DFT-PBE run on YAl2GaN4 (#65) finished: cell volume per atom = 10.5 Å³/atom
PET-OMAD-S+D3(BJ) (machine-learned potential) run on Ca2TiZrO6 (P4/mmm), at 8 GPa finished: cell volume per atom = 11.8 Å³/atom